DFT results

1. AgZn2InS4 in Pmn21: r2SCAN E_f -0.77 eV/atom
2. PrRh3B2 in P6/mmm: PBEsol E_f -0.67 eV/atom
3. La2NiFeO6 in C2/m: r2SCAN E_f -2.63 eV/atom
4. ZrCl4 in I41/amd: r²SCAN+D4 E_f -2.07 eV/atom [experiment: ZrCl4 (P2/c): formation enthalpy -230 kcal/mol, or -1.99 eV/atom (298 K)]
5. Li7Lu3Ir2 in P4/mmm: r2SCAN E_f -0.34 eV/atom
6. Mn2SeS in Pmmn: r2SCAN E_f -1.00 eV/atom
7. RbCaI3 in Pm-3m: r2SCAN E_f -1.77 eV/atom
8. Ba2BiN in Cmcm: r²SCAN+rVV10 E_f -0.73 eV/atom
9. RbTl3Br4 in Pm-3m: r2SCAN E_f -1.23 eV/atom
10. Ge2ON2 in Cmc21: r²SCAN+rVV10 E_f -0.70 eV/atom
11. TlReO4 in I41/amd: r2SCAN E_f -1.63 eV/atom
12. K2HCl in P4/mmm: r²SCAN+rVV10 E_f -1.26 eV/atom
13. KAg2SbS4 in I-42m: r2SCAN E_f -0.49 eV/atom
14. HfRuTe in F-43m: r2SCAN E_f -0.72 eV/atom
15. AgI in Cmcm: r²SCAN+rVV10 E_f -0.26 eV/atom [experiment: AgI (hexagonal, P63mc): formation enthalpy -0.321 eV/atom (298 K)]
16. Hg2GeS4 in I-42m: r2SCAN E_f -0.30 eV/atom
17. NaAgTe6 in P4/mmm: r²SCAN+rVV10 E_f -0.18 eV/atom
18. ScRu3C in Pm-3m: r²SCAN+rVV10 E_f -0.30 eV/atom
19. LiEr2Pd6 in Fm-3m: r2SCAN E_f -0.80 eV/atom
20. CsAu(OH)2 in P1: r2SCAN E_f -1.01 eV/atom
21. AgCdScI6 in P312: r²SCAN+rVV10 E_f -0.86 eV/atom
22. ErTaO4 in I41/a: r2SCAN E_f -3.57 eV/atom
23. NaCu2ZnS3 in R3m: r2SCAN E_f -0.70 eV/atom
24. Hf6Sn2B in P-62m: r2SCAN E_f -0.46 eV/atom
25. Li2GeO3 in Pna21: r2SCAN E_f -2.12 eV/atom
26. TlScO2 in Pmmn: optB86b-vdW E_f -2.56 eV/atom
27. Ag2GeS3 in Cmc21: r2SCAN E_f -0.30 eV/atom [experiment: formation enthalpy -198 kJ/mol (298 K, EMF)]
28. Si2Cl3F in Cm: r²SCAN+rVV10 E_f -1.52 eV/atom
29. Y4Ag3Si in P4/mmm: r2SCAN E_f -0.42 eV/atom
30. BaCdGa in P-6m2: LDA E_f -0.36 eV/atom
31. LiBH4 in F-43m: rev-vdW-DF2 E_f -0.28 eV/atom [experiment: LiBH4 (Pnma): formation enthalpy -194.2 kJ/mol]
32. LaPd5Al2 in I4/mmm: r2SCAN E_f -0.90 eV/atom